PbSiO4 (Pmn21)
functional: LDA
unit-cell parameter a: 3.007 Å
unit-cell edge length b: 9.507 Å
length of lattice vector c: 4.424 Å
ρ_calc: 7.858 g/cm³
mean NN distance: 1.881 Å
minimum interatomic distance: 1.750 Å

tetradymite-type Bi2Se2Te, neutral vacancy on the Se sublattice, pure-element reservoirs, 35-atom supercell
functional: r²SCAN+rVV10
remark: doubtful: it includes the strain energy of another functional's geometry
energy of formation: 1.88 eV